Simulation summary

Task: estimate the DFT-r2SCAN result for Cs2KEuF6 [P-1].
Answer: Eu–F nearest-neighbor distance 2.23 angstrom, K–F nearest-neighbor distance 2.58 angstrom and Cs–F nearest-neighbor distance 3.03 angstrom

Q: What does DFT-r2SCAN give for Ir2 Ni5 Rh5 [C2/m, #12]?
A: The shortest Ni–Ni bond length is 2.57 angstrom, the Ni–Ir nearest-neighbor distance is 2.58 angstrom, the Ni–Rh nearest-neighbor distance is 2.58 angstrom and the Rh–Ir nearest-neighbor distance is 2.59 angstrom.

Q: What does r2SCAN+rVV10 give for Al2 As4 Sr3 [Pnnm, #58]?
A: The Al–As nearest-neighbor distance is 2.46 angstrom and the Sr–As nearest-neighbor distance is 3.06 angstrom.

Task: estimate the DFT-r2SCAN result for O11 Te4 Tm2 [C2/c, #15].
Answer: Te–O nearest-neighbor distance 1.84 angstrom and Tm–O nearest-neighbor distance 2.20 angstrom